| Formula | Symmetry | Case | Functional | Remark | Result |
|---|---|---|---|---|---|
| Sr3La3Si4 | #5 | neutral Sr vacancy (V_{Sr}) (12-fold site), 30 atoms/cell | HISS | - | electronic density of states near the Fermi level (within about 0.4 eV) 0.532 states/eV per atom |
| Hf3VAl2C2 | P3m1 | - | HSE06 | - | calculated VBM–CBM gap 0.0 eV |
| Cd3ZnTe4 | Pmc21 | - | PET-OMAD-S (machine-learned potential) | - | B_0 42 GPa |
| Pd2In3 | #164 | Ca-for-In substitution (Ca_{In}) (11-fold site), site fraction 1/18 | r²SCAN+SOC | doubtful: it includes the strain energy of another functional's geometry | substitution energy E_sub -0.3 eV |
| Sc2Zr2Ag | #139 | neutral Sc-on-Zr antisite (Sc_{Zr}), 25 atoms/cell | r2SCAN | - | average outward breathing displacement of the defect's nearest neighbours 0.029 Å; maximum displacement of a host atom from its unrelaxed position 0.037 Å |
| MgZnCdSe2Te | #36 | - | LDA | - | heat of formation -0.7 eV atom⁻¹ |
| AgAuCl4 | - | sheet | HISS | - | electron affinity χ 5.4 eV |
| Ca3AsP2 | #189 | neutral interstitial N atom (N_{i}), 36 atoms/cell | HSE06 | doubtful | calculated maximum bandgap in the neighbourhood of the Fermi energy 0.574 eV |